According to HSE, an osmium dopant on a hafnium site in baddeleyite-type HfO$_{2}$ (charge -1, spin 1/2, about C1 symmetry, nucleus: O with 3 Hf at 2.12 to 2.26 Å and 1 Os at 2.18 Å, 2.18 Å from the atom with the most spin) has an isotropic ¹⁷O hyperfine coupling a of -9.22 MHz, an axial ¹⁷O hyperfine coupling b (A∥ = a + 2b) of -3.59 MHz, a quadrupole coupling eQVzz/h of ¹⁷O of -2.41 MHz, a field-gradient asymmetry η of 0.38, a net spin on the atom (in its Voronoi cell) of 0.020 electrons and a net s spin on the atom (in its PAW sphere) of 0.001 electrons.